Simulation summary

rev-vdW-DF2 gives cyclic CCH(O)CH2CH2CHCHCH2CH2 adsorbed on the Rh(100) surface a minimum bond length from adsorbed-species oxygen to surface rhodium of 2.07 Å, a minimum bond length from adsorbed-species carbon to surface rhodium of 2.01 Å, a minimum bond length from adsorbed-species hydrogen to surface rhodium of 1.91 Å, a length of the O–C bond in the adsorbed state of 1.43 Å, a longest C-C bond length in the adsorbate of 1.54 Å and a length of the C–H bond in the adsorbed state of 1.15 Å.